With DFT (r2SCAN), we obtain for NbOI2-structured monolayer NbOCl2 (at +4% strain along the halogen-bridged axis with the other axis held, relaxed from a polar start) (remark: the same calculation in r2SCAN+rVV10 missed its lab check) a polar metal displacement d_M along the metal–oxygen chain of 0.130 Å.